Calculated properties

Formula; Space group; Case; Theory; Remark; Defect formation enthalpy ΔH_f [eV]
LiSrCrF₆; P312; neutral interstitial strontium (Srᵢ), 27-atom cell, μ_i = μ_i(pure element); DFT-PBEsol; -; -0.35
HfTiN₂; R3m; neutral hafnium-on-titanium antisite (Hf(Ti)), 28-atom cell, μ_i = μ_i(pure element); DFT-r2SCAN; -; 0.02
Cu₆Zn₅Ge; P2/m; neutral copper-site vacancy (V(Cu)) (next to 4 Cu, 2 Ge and 6 Zn), 24-atom cell, μ_i = μ_i(pure element); DFT (LDA); doubtful: it includes the strain energy of another functional's geometry; 0.59
Hf5Mo5Ge6; P321; neutral Hf vacancy (15-fold site), 32-atom cell, from the pure elements; optB88-vdW; doubtful: it includes the strain energy of another functional's geometry; 2.19
SrMgIn₂Al; I4̄m2; neutral aluminum-site vacancy (V(Al)), 25-atom cell, μ_i = μ_i(pure element); DFT-PBEsol; -; 1.32
GaN; P4₂/mnm; neutral interstitial copper atom (Cuᵢ), Ga-rich limit, 32-atom supercell; MACE-MPA-0 (machine-learned potential); -; 3.56
Y₆Rh₅Ga; C2/m; neutral yttrium-site vacancy (V(Y)) (next to 2 Ga, 6 Rh and 6 Y), 24-atom cell, μ_i = μ_i(pure element); DFT-r2SCAN; -; 1.78
Cd₂OS; Cmc2₁; neutral sulfur-site vacancy (V(S)), 32-atom cell, μ_i = μ_i(pure element); DFT-HSE06; doubtful: it includes the strain energy of another functional's geometry; 2.07
CaAuAl; P31m; neutral Au-on-Ca antisite, 27-atom cell, from the pure elements; MS2; doubtful: it includes the strain energy of another functional's geometry; 1.32
AgNi5Se8; I-4m2; neutral Ag-on-Ni antisite (6-fold site), 28-atom cell, from the pure elements; DFT-r2SCAN; -; 1.58
MgIrAgIn; F4̄3m; neutral iridium-site vacancy (V(Ir)), 32-atom cell, μ_i = μ_i(pure element); DFT-r2SCAN; doubtful; 0.23
Sc₄SbS₂; P2₁/m; neutral antimony-site vacancy (V(Sb)), 28-atom cell, μ_i = μ_i(pure element); DFT-HSE06; doubtful: it includes the strain energy of another functional's geometry; 3.56
YCu₃Al₂; P6/mmm; neutral aluminum-site vacancy (V(Al)), 54-atom cell, μ_i = μ_i(pure element); DFT-PBEsol; -; 1.79
Ca₂Ag₃Ga₄Al; P4̄m2; neutral silver-site vacancy (V(Ag)) (8-fold site), 30-atom cell, μ_i = μ_i(pure element); DFT-PBEsol; -; 1.35
YGe; C2/c; neutral C interstitial, 32-atom cell, Ge-rich; DFT-r2SCAN; -; 1.84
PtVMoSe₆; -; neutral molybdenum-on-selenium antisite (Mo(Se)) (next to 2 Mo and 1 Pt) in a sheet, 27-atom cell, μ_i = μ_i(pure element); DFT-PBEsol; -; 3.72
Si₃C₂Ge; C222; neutral germanium-on-silicon antisite (Ge(Si)) (next to 3 C and 1 Ge), 24-atom cell, μ_i = μ_i(pure element); DFT-r2SCAN; doubtful: it includes the strain energy of another functional's geometry; 0.75
Mg₂Au₃Ag₄; C2/m; neutral silver-site vacancy (V(Ag)) (next to 4 Ag, 4 Au and 4 Mg), 36-atom cell, μ_i = μ_i(pure element); PET-OMat-S (machine-learned potential); -; 0.73
MnFeAl₂; I4̄m2; neutral aluminum-site vacancy (V(Al)) (site 1 of 2), 36-atom cell, μ_i = μ_i(pure element); r2SCAN+rVV10; doubtful: it includes the strain energy of another functional's geometry; 2.09
Ti₂V₂GeSi; P4mm; neutral titanium-site vacancy (v(Ti)) (next to 1 Ge and 4 Si), 24-atom cell, μ_i = μ_i(pure element); DFT (LDA); doubtful: it includes the strain energy of another functional's geometry; 4.26
CsICl6; R-3m; neutral Cs vacancy, 32-atom cell, from the pure elements; DFT-PBEsol; -; 5.35
NbPdCu₄; F4̄3m; neutral copper-site vacancy (V(Cu)), 24-atom cell, μ_i = μ_i(pure element); DFT-r2SCAN; -; 0.89
Ga₄P₃As; Pm; neutral phosphorus-site vacancy (V(P)) (site 4 of 6), 32-atom cell, μ_i = μ_i(pure element); r2SCAN+rVV10; doubtful: it includes the strain energy of another functional's geometry; 3.69
In₃Al₃P₄As₂; P3m1; neutral phosphorus-site vacancy (V(P)) (site 3 of 4), 36-atom cell, μ_i = μ_i(pure element); DFT-HSE06; doubtful: it includes the strain energy of another functional's geometry; 4.07
Ga₂Al₃As₃Sb₂; Imm2; neutral aluminum-site vacancy (V(Al)) (next to 4 Sb), 30-atom cell, μ_i = μ_i(pure element); DFT-PBEsol; -; 1.87
MgCu₂; P6₃/mmc; neutral copper-site vacancy (V(Cu)) (site 1 of 2), Cu-rich limit, 36-atom supercell; r2SCAN-L; doubtful: it includes the strain energy of another functional's geometry; 0.84
Ga₅AlN₆; C222; neutral interstitial fluorine atom (Fᵢ), 24-atom cell, μ_i = μ_i(pure element); DFT (LDA); doubtful: it includes the strain energy of another functional's geometry; 0.97
Cs₂Ca₂PAs; P4mm; neutral cesium-site vacancy (V(Cs)) (next to 4 As, 4 Ca, 4 Cs and 2 P), 48-atom cell, μ_i = μ_i(pure element); r2SCAN+D4; -; 2.18
TlCrOsO₆; P312; neutral interstitial chromium (Crᵢ), 27-atom cell, μ_i = μ_i(pure element); DFT-PBEsol; -; -2.53
Ni₄CuIn; F4̄3m; neutral nickel-site vacancy (V(Ni)), 24-atom cell, μ_i = μ_i(pure element); DFT-HSE06; doubtful: it includes the strain energy of another functional's geometry; -3.19
ScCu₉Al₂; C2/m; neutral aluminum-site vacancy (V(Al)), 36-atom cell, μ_i = μ_i(pure element); r2SCAN+D3(BJ)-ATM; doubtful: it includes the strain energy of another functional's geometry; 2.07
Fe₂Co₂PtNi₃; Pmm2; neutral interstitial oxygen atom (Oᵢ), 32-atom cell, μ_i = μ_i(pure element); r2SCAN+rVV10; -; -0.40